{"compound": "PbSiGe2", "space_group": "P-4m2, no. 115", "system": "neutral point defect V_Ge, 32 atoms per supercell", "method": "GGA-PBEsol", "mean outward shift of the defect site's first shell of neighbours [Å]": -0.410, "largest shift of a host atom [Å]": 0.674}
{"compound": "AlPSe4", "space_group": "C2, no. 5", "system": "neutral point defect V_Al, 36 atoms per supercell", "method": "r2SCAN+D3(BJ)", "mean outward shift of the defect site's first shell of neighbours [Å]": -0.616, "largest shift of a host atom [Å]": 2.036}
{"compound": "ordered Cd0.5Zn0.5Se0.5Te0.25S0.25", "space_group": "P3m1, no. 156", "system": "neutral point defect V_Zn (next to 3 S and 1 Se), 32 atoms per supercell", "method": "GGA-PBEsol", "mean outward shift of the defect site's first shell of neighbours [Å]": 0.008, "largest shift of a host atom [Å]": 0.356}
{"compound": "SiO2", "space_group": "P1, no. 1", "system": "neutral point defect V_O (site 6 of 8), 24 atoms per supercell", "method": "GGA-PBEsol", "mean outward shift of the defect site's first shell of neighbours [Å]": -0.187, "largest shift of a host atom [Å]": 0.294}